Relaxed structures from a DFT study of these cases:
- bulk polar (Pca21) ZrO2; stress-free
- bulk bcc Mo; stress-free
- a shorted capacitor of polar (Pca21) ZrO2 (001) between Mo(110) electrodes; 8 cation planes thick, bcc Mo strained to fit the film, abrupt single-domain model

They can include metastable forms, forms that only their symmetry keeps from distorting, and reference structures, such as a clean host or a free molecule. Many lattices were held, and may come from another functional. Learned potentials proposed many of the starting structures, and made any amorphous part.

A periodic stack of film and electrode (3 H, 55 Mo, 96 O and 48 Zr atoms), relaxed in r2SCAN+rVV10 with its third lattice vector free:
202
Lattice="5.2694 0 0 0 15.1772 0 -1.0487 1.2482 31.7185" pbc="T T T"
Zr 5.15 5.021 0.043
O 0.833 1.58 0.569
O 3.429 6.017 0.655
O 3.423 11.079 0.675
O 0.798 11.67 0.74
O 3.513 0.978 0.809
O 0.86 6.611 0.816
O 1.473 3.957 1.085
O 4.04 8.613 1.148
O 4.093 3.613 1.199
O 1.413 9.097 1.164
O 4.039 13.67 1.182
O 1.41 14.16 1.188
Zr 0.182 2.541 2.426
Zr 2.781 4.993 2.455
Zr 0.175 7.688 2.493
Zr 2.803 10.065 2.456
Zr 0.178 12.721 2.478
Zr 2.825 15.053 2.508
O 4.593 0.909 3.245
O 1.95 1.587 3.173
O 4.557 5.985 3.18
O 1.932 6.657 3.249
O 4.579 11.04 3.211
O 1.948 11.729 3.234
O 3.833 3.616 3.712
O 1.195 3.952 3.667
O 3.854 8.681 3.722
O 1.231 9.048 3.732
O 3.88 13.709 3.759
O 1.24 14.091 3.758
Zr 2.494 2.603 4.994
Zr -0.151 4.967 4.985
Zr 2.491 7.675 5.025
Zr -0.145 10.037 5.023
Zr 2.488 12.731 5.048
Zr -0.141 15.082 5.05
O 3.347 0.904 5.734
O 0.722 1.611 5.726
O 3.361 5.971 5.723
O 0.71 6.672 5.722
O 3.358 11.036 5.752
O 0.724 11.728 5.768
O 1.435 3.984 6.241
O 4.07 3.596 6.26
O 4.069 8.666 6.277
O 1.431 9.046 6.28
O 4.063 13.714 6.31
O 1.43 14.1 6.315
Zr 0.179 2.61 7.546
Zr 2.813 4.966 7.537
Zr 0.175 7.662 7.55
Zr 2.805 10.036 7.564
Zr 0.182 12.739 7.59
Zr 2.819 15.095 7.583
O 1.96 6.682 8.239
O 4.601 0.895 8.258
O 1.959 1.628 8.251
O 4.583 5.96 8.251
O 4.579 11.038 8.289
O 1.942 11.725 8.324
O 3.87 3.593 8.811
O 1.237 3.99 8.803
O 3.867 8.666 8.816
O 1.233 9.041 8.818
O 3.876 13.715 8.856
O 1.243 14.105 8.868
Zr 2.476 2.615 10.096
Zr -0.161 4.961 10.084
Zr 2.487 7.663 10.082
Zr -0.134 10.037 10.088
Zr 2.489 12.754 10.143
Zr -0.156 15.096 10.129
O 0.685 6.699 10.743
O 3.315 0.88 10.773
O 0.683 1.652 10.755
O 3.331 5.954 10.774
O 3.377 11.049 10.845
O 0.73 11.72 10.881
O 4.07 8.678 11.344
O 4.039 3.589 11.357
O 1.403 4.003 11.354
O 1.435 9.046 11.364
O 4.061 13.709 11.405
O 1.42 14.114 11.427
Zr 0.179 2.619 12.634
Zr 2.811 4.953 12.631
Zr 0.169 7.646 12.596
Zr 2.813 10.039 12.615
Zr 0.199 12.747 12.684
Zr 2.832 15.127 12.672
O 4.659 0.837 13.232
O 1.993 1.696 13.224
O 1.964 6.709 13.238
O 4.601 5.93 13.263
O 1.984 11.75 13.381
O 4.554 11.068 13.501
O 3.881 3.563 13.906
O 1.246 4.021 13.91
O 3.873 8.655 13.863
O 1.245 9.045 13.918
O 3.929 13.703 13.95
O 1.284 14.116 14.004
Zr 2.438 7.599 15.137
Zr 2.415 2.661 15.186
Zr -0.216 4.949 15.166
Zr -0.151 9.92 15.159
Zr 2.51 12.814 15.206
Zr -0.2 15.15 15.203
O 3.209 0.841 15.588
O 0.597 1.73 15.642
O 3.237 5.86 15.697
O 0.618 6.709 15.777
O 1.028 11.528 15.866
O 3.902 8.633 16.337
O 3.791 11.305 16.366
O 3.923 3.556 16.482
O 1.246 4.072 16.505
O 1.36 8.987 16.547
O 3.952 13.806 16.524
O 1.312 14.013 16.577
Zr 0.039 12.532 17.443
Zr 0.131 2.609 17.677
Zr 0.072 7.647 17.682
Zr 2.796 10.013 17.687
Zr 2.78 15.238 17.698
Zr 2.772 4.844 17.762
O 2.071 1.945 17.927
O -0.589 0.739 17.992
O 3.862 6.435 18.219
O 1.265 6.157 18.537
O -0.611 9.541 18.539
O 1.558 11.44 18.469
H -0.584 4.265 18.712
H 2.249 8.384 18.973
H 0.985 14.03 19.022
Mo 1.936 2.175 20.085
Mo 0.452 10.467 20.162
Mo 2.774 11.889 20.237
Mo -0.554 15.942 20.16
Mo 4.275 3.52 20.291
Mo 1.395 4.855 20.281
Mo 1.166 7.529 20.305
Mo 3.48 9.01 20.3
Mo -0.163 13.177 20.326
Mo 2.287 14.562 20.347
Mo 3.913 6.276 20.368
Mo 3.343 1.454 22.352
Mo 0.497 2.801 22.379
Mo 2.859 4.174 22.405
Mo 0.013 5.577 22.44
Mo 2.438 6.947 22.412
Mo -0.413 8.366 22.405
Mo 1.922 9.737 22.376
Mo 4.309 11.079 22.364
Mo 1.427 12.452 22.399
Mo 3.816 13.868 22.404
Mo 0.918 15.286 22.378
Mo -0.004 13.163 24.547
Mo 2.377 14.563 24.539
Mo -0.493 15.951 24.546
Mo 1.909 2.135 24.57
Mo 4.31 3.484 24.578
Mo 1.463 4.883 24.565
Mo 3.865 6.274 24.582
Mo 0.976 7.662 24.596
Mo 3.36 9.026 24.579
Mo 0.494 10.41 24.562
Mo 2.883 11.785 24.564
Mo -0.007 5.538 26.737
Mo 1.432 12.471 26.708
Mo 3.862 13.858 26.705
Mo 0.972 15.219 26.705
Mo 3.336 1.438 26.75
Mo 0.484 2.844 26.758
Mo 2.881 4.155 26.782
Mo 2.387 6.933 26.763
Mo -0.452 8.38 26.79
Mo 1.928 9.732 26.782
Mo 4.304 11.089 26.778
Mo 2.379 14.444 28.75
Mo -0.377 15.975 28.738
Mo 3.898 6.258 28.828
Mo 1.077 7.592 28.786
Mo 2.843 11.889 28.84
Mo 1.39 4.77 28.926
Mo 1.964 2.024 28.986
Mo 4.157 3.348 29.012
Mo 3.323 8.924 29.005
Mo 0.487 10.596 28.952
Mo -0.082 13.142 28.953
O 0.304 6.22 30.182
O 3.106 4.942 30.314
O 2.346 10.443 30.318
O -0.391 9.593 30.524
O -0.32 14.733 30.451
O 2.254 15.613 30.496
Zr 4.04 16.299 31.609
Zr 1.565 3.78 31.704
Zr 1.417 8.932 31.657
Zr 4.053 11.292 31.667
Zr 1.394 14.009 31.663

A periodic stack of film and electrode (3 H, 55 Mo, 96 O and 48 Zr atoms), relaxed in r2SCAN+rVV10 with its third lattice vector free:
202
Lattice="5.2694 0 0 0 15.1772 0 -2.2114 -0.7342 31.7537" pbc="T T T"
O 3.407 11.108 0.616
O 0.813 1.536 0.721
O 3.489 6.048 0.725
O 0.86 6.582 0.711
O 0.757 11.68 0.743
O 3.433 0.995 0.836
O 1.412 9.083 1.031
O 4.061 8.654 1.085
O 4.083 3.579 1.177
O 1.466 3.99 1.181
O 4.01 13.688 1.175
O 1.377 14.142 1.195
Zr 0.146 7.65 2.408
Zr 2.76 10.063 2.395
Zr 0.167 2.56 2.476
Zr 2.809 5 2.473
Zr 0.144 12.723 2.481
Zr 2.777 15.089 2.513
O 4.569 5.998 3.219
O 1.918 6.662 3.196
O 4.525 11.04 3.17
O 1.912 11.713 3.21
O 4.553 0.922 3.272
O 1.911 1.583 3.262
O 1.18 9.033 3.644
O 3.836 3.615 3.726
O 1.2 3.963 3.727
O 3.809 8.68 3.66
O 3.838 13.719 3.746
O 1.2 14.084 3.751
Zr -0.162 -0.09 5.049
Zr 2.477 2.617 5.029
Zr -0.159 4.968 5.016
Zr 2.472 7.669 4.978
Zr -0.176 10.026 4.966
Zr 2.462 12.72 5.026
O 3.331 5.972 5.718
O 0.706 6.67 5.715
O 3.336 11.024 5.716
O 0.685 11.723 5.717
O 3.343 0.92 5.776
O 0.717 1.597 5.783
O 4.051 8.656 6.236
O 1.413 9.045 6.229
O 4.056 3.6 6.284
O 1.419 3.98 6.286
O 4.044 13.714 6.296
O 1.414 14.09 6.295
Zr 0.161 7.669 7.528
Zr 2.791 10.021 7.53
Zr 2.79 -0.092 7.572
Zr 0.163 2.613 7.573
Zr 2.801 4.979 7.556
Zr 0.157 12.714 7.56
O 4.582 5.957 8.239
O 1.937 6.685 8.239
O 4.561 11.016 8.249
O 1.939 11.732 8.247
O 4.555 0.92 8.313
O 1.919 1.592 8.329
O 3.854 3.598 8.828
O 1.223 3.979 8.832
O 3.85 8.65 8.797
O 1.215 9.047 8.795
O 3.849 13.719 8.839
O 1.214 14.09 8.833
Zr -0.154 -0.095 10.101
Zr 2.484 2.618 10.116
Zr -0.166 4.978 10.096
Zr 2.455 7.675 10.081
Zr -0.18 10.022 10.082
Zr 2.463 12.713 10.097
O 3.299 5.942 10.745
O 0.671 6.704 10.753
O 3.308 11.005 10.77
O 0.662 11.756 10.761
O 3.377 0.934 10.889
O 0.725 1.583 10.88
O 1.386 9.06 11.35
O 4.055 3.595 11.374
O 1.412 3.981 11.368
O 4.02 8.647 11.351
O 4.052 13.728 11.381
O 1.417 14.099 11.385
Zr 2.8 -0.108 12.643
Zr 2.802 5.005 12.625
Zr 0.161 7.687 12.627
Zr 2.792 10.012 12.633
Zr 0.159 12.706 12.635
Zr 0.184 2.621 12.651
O -0.643 5.912 13.215
O 1.97 6.742 13.232
O 1.965 11.784 13.244
O -0.684 10.982 13.257
O 1.944 1.598 13.382
O -0.772 0.996 13.598
O 3.906 3.607 13.908
O 1.273 3.972 13.897
O 3.862 8.624 13.905
O 1.226 9.081 13.907
O 3.869 13.72 13.926
O 1.234 14.12 13.947
Zr -0.183 5.015 15.13
Zr -0.165 -0.174 15.216
Zr 2.578 2.609 15.151
Zr 2.399 7.711 15.175
Zr -0.232 10.02 15.177
Zr 2.415 12.649 15.164
O 3.234 5.917 15.633
O 0.603 6.754 15.652
O 3.201 10.908 15.691
O 0.583 11.788 15.728
O 1.06 1.393 15.92
O 1.39 3.89 16.345
O 3.812 1.161 16.445
O 3.915 13.711 16.441
O 4.024 3.683 16.521
O 3.912 8.6 16.488
O 1.226 9.109 16.495
O 1.35 14.015 16.583
Zr 0.197 2.502 17.47
Zr 2.715 5.079 17.61
Zr 2.764 -0.179 17.737
Zr 0.094 7.668 17.689
Zr 0.05 12.743 17.744
Zr 2.754 9.86 17.752
O 2.013 6.949 17.961
O -0.658 5.826 18.053
O -1.143 11.215 18.154
O 1.715 1.392 18.537
O 1.467 11.38 18.529
O 1.17 3.97 18.799
Mo 0.707 0.232 20.148
Mo -0.527 5.834 20.137
Mo 2.031 7.304 20.078
Mo 1.435 9.963 20.239
Mo -1.239 11.36 20.245
Mo 1.32 12.747 20.231
Mo 3.715 14.09 20.242
Mo 3.06 1.717 20.257
Mo -0.916 8.594 20.276
Mo 0.023 3.065 20.399
Mo 2.45 4.462 20.408
Mo 0.615 7.88 22.35
Mo 2.074 -0.347 22.365
Mo -0.789 0.986 22.386
Mo 1.581 2.354 22.415
Mo -1.315 3.762 22.431
Mo 1.059 5.178 22.394
Mo 3.46 6.532 22.379
Mo 2.988 9.275 22.355
Mo 0.156 10.673 22.36
Mo 2.555 12.044 22.364
Mo -0.295 13.42 22.374
Mo 2.041 7.233 24.538
Mo -0.814 8.597 24.525
Mo 1.59 9.961 24.535
Mo -1.273 11.33 24.543
Mo 1.133 12.728 24.515
Mo 3.521 14.113 24.544
Mo 0.627 0.305 24.568
Mo 3.004 1.679 24.587
Mo 0.123 3.064 24.583
Mo 2.49 4.46 24.604
Mo -0.386 5.849 24.558
Mo 2.047 -0.415 26.721
Mo 1.051 5.157 26.741
Mo -1.79 6.554 26.72
Mo 0.615 7.893 26.744
Mo 0.16 10.651 26.672
Mo 2.573 12.036 26.68
Mo -0.323 13.4 26.701
Mo -0.825 1.029 26.797
Mo 1.534 2.355 26.825
Mo -1.389 3.764 26.754
Mo 3.023 9.267 26.77
Mo 1.118 12.594 28.738
Mo 2.288 4.539 28.835
Mo 1.631 10.019 28.807
Mo -1.635 14.088 28.764
Mo 3.042 1.586 28.913
Mo -0.057 3.241 28.914
Mo -0.586 5.875 28.877
Mo -0.717 8.724 28.871
Mo 0.811 0.121 29.019
Mo 2.05 7.036 28.985
Mo -1.312 11.344 28.963
H -0.902 0.213 29.957
H 1.792 0.94 30.342
O -1.434 7.402 30.278
O 1.215 8.502 30.328
H -0.771 10.122 30.275
O 1.406 3.434 30.436
O -1.289 2.64 30.52
O -1.504 12.845 30.499
O 1.117 13.673 30.52
Zr 2.859 9.348 31.639
Zr 0.327 1.879 31.727
Zr 2.958 4.203 31.724
Zr 0.288 6.903 31.653
Zr 0.193 12.06 31.669
Zr 2.838 14.347 31.722
